* AlS₂Sn [#140], (100) surface plane, 11.7 Å thick film: r²SCAN mean nearest-neighbour distance 2.398 Å, separation of the film's two opposite outermost atomic planes 9.953 Å, minimum nearest-neighbour distance 2.272 Å
* Pt2Cu [Cmcm], (100) surface, 3.8 Å film: r²SCAN mean nearest-neighbour distance 2.557 Å, separation of the film's two opposite outermost atomic planes 2.494 Å, minimum nearest-neighbour distance 2.557 Å
* Ag₂Pd₅ [#15], (001) surface plane, 10.7 Å thick film: r²SCAN mean nearest-neighbour distance 2.724 Å, separation of the film's two opposite outermost atomic planes 9.971 Å, minimum nearest-neighbour distance 2.636 Å
* YFe2Ge2 [I4/mmm], (100) surface, 3.9 Å film: GGA-PBEsol mean nearest-neighbour distance 2.429 Å, separation of the film's two opposite outermost atomic planes 2.859 Å, minimum nearest-neighbour distance 2.361 Å
* Ba₂SnTe₃ [#164], (112̄0) surface plane, 4.8 Å thick film: HSE mean nearest-neighbour distance 3.115 Å, separation of the film's two opposite outermost atomic planes 2.317 Å, minimum nearest-neighbour distance 2.890 Å
* Ti6Bi2N [P-3m1], (0001) surface, 4.8 Å film: r²SCAN mean nearest-neighbour distance 2.271 Å, separation of the film's two opposite outermost atomic planes 3.295 Å, minimum nearest-neighbour distance 2.049 Å
* Ag₂Au₃Sn₂ [#12], (001) surface plane, 12.7 Å thick film: GGA-PBEsol mean nearest-neighbour distance 2.750 Å, separation of the film's two opposite outermost atomic planes 10.92 Å, minimum nearest-neighbour distance 2.648 Å
* IrLi₄O₅ [#87], (001) surface plane, 7.8 Å thick film: r²SCAN mean nearest-neighbour distance 1.927 Å, separation of the film's two opposite outermost atomic planes 6.106 Å, minimum nearest-neighbour distance 1.835 Å
* AgLaSeTe [#166], (112̄0) surface plane, 11.8 Å thick film: HSE mean nearest-neighbour distance 2.840 Å, separation of the film's two opposite outermost atomic planes 10.14 Å, minimum nearest-neighbour distance 2.768 Å
* O₂Zr₃, slab model of the (101̄1) surface, thickness ~12 Å, Ti replacing the outermost Zr atoms: GGA-PBEsol mean nearest-neighbour distance 2.161 Å, vertical distance between the top and bottom atoms 9.953 Å, distance from a substituted site to the nearest host atom in the film 1.961 Å
* HoKS₂ [#166], (112̄0) surface plane, 4.0 Å thick film: GGA-PBEsol (remark: not the ground state) mean nearest-neighbour distance 2.700 Å, separation of the film's two opposite outermost atomic planes 2.312 Å, minimum nearest-neighbour distance 2.553 Å
* Ag8Sb [I4/mmm], (110) surface, 12.3 Å film: r²SCAN mean nearest-neighbour distance 2.862 Å, separation of the film's two opposite outermost atomic planes 10.27 Å, minimum nearest-neighbour distance 2.840 Å
* CsAuSe3 [C2/c], (001) surface, 10.6 Å film: HSE mean nearest-neighbour distance 2.628 Å, separation of the film's two opposite outermost atomic planes 10.12 Å, minimum nearest-neighbour distance 2.357 Å
* I₅Li₂Rb₃ [#71], (010) surface plane, 12.2 Å thick film: HSE mean nearest-neighbour distance 3.172 Å, separation of the film's two opposite outermost atomic planes 10.41 Å, minimum nearest-neighbour distance 2.751 Å
* Ga₂SeTe₂ [#9], (010) surface plane, 14.0 Å thick film: HSE mean nearest-neighbour distance 2.470 Å, separation of the film's two opposite outermost atomic planes 12.55 Å, minimum nearest-neighbour distance 2.227 Å
* Cu₂La₂Mg [#127], (101) surface plane, 7.0 Å thick film: r²SCAN mean nearest-neighbour distance 2.765 Å, separation of the film's two opposite outermost atomic planes 5.978 Å, minimum nearest-neighbour distance 2.498 Å
* V3Mo2Pd [P4/mmm], (110) surface, 8.7 Å film: r²SCAN mean nearest-neighbour distance 2.508 Å, separation of the film's two opposite outermost atomic planes 6.406 Å, minimum nearest-neighbour distance 2.460 Å
* Cu₂Ti [#191], (101̄0) surface plane, 7.3 Å thick film: r²SCAN mean nearest-neighbour distance 2.448 Å, separation of the film's two opposite outermost atomic planes 6.040 Å, minimum nearest-neighbour distance 2.409 Å
* IrNi [#141], (001) surface plane, 11.2 Å thick film: r²SCAN mean nearest-neighbour distance 2.558 Å, separation of the film's two opposite outermost atomic planes 9.311 Å, minimum nearest-neighbour distance 2.540 Å
* MoTa₃W₂ [#65], (010) surface plane, 6.8 Å thick film: r²SCAN mean nearest-neighbour distance 2.757 Å, separation of the film's two opposite outermost atomic planes 4.491 Å, minimum nearest-neighbour distance 2.749 Å
* Fe₅Sn [#164], (101̄0) surface plane, 7.1 Å thick film: r²SCAN mean nearest-neighbour distance 2.412 Å, separation of the film's two opposite outermost atomic planes 5.765 Å, minimum nearest-neighbour distance 2.306 Å
* ScPtGaAl [Cmc21], (010) surface, 9.7 Å film: r²SCAN mean nearest-neighbour distance 2.599 Å, separation of the film's two opposite outermost atomic planes 7.788 Å, minimum nearest-neighbour distance 2.522 Å
* B20 NiSi [#198], (001) surface plane, 11.2 Å thick film: r²SCAN mean nearest-neighbour distance 2.309 Å, separation of the film's two opposite outermost atomic planes 9.859 Å, minimum nearest-neighbour distance 2.251 Å
* As₂Hg [#164], (101̄1) surface plane, 8.4 Å thick film: GGA-PBEsol mean nearest-neighbour distance 2.624 Å, separation of the film's two opposite outermost atomic planes 7.731 Å, minimum nearest-neighbour distance 2.476 Å